First-principles data

Task: estimate the PBEsol with HSE06's edges result for rhombohedral Pt3InSn (space group R-3m) (partner: GaN(10-10)).
Answer: Schottky barrier for electrons against GaN(10−10) by PBEsol with HSE06's edges 1.68 eV and Schottky barrier for holes against GaN(10−10) by PBEsol with HSE06's edges 1.52 eV

Q: What does PBEsol with HSE06's edges give for HfB (space group Cmcm) (partner: GaN(10-10))?
A: The Schottky barrier for electrons against GaN(10−10) by PBEsol with HSE06's edges is 1.12 eV and the Schottky barrier for holes against GaN(10−10) by PBEsol with HSE06's edges is 2.08 eV.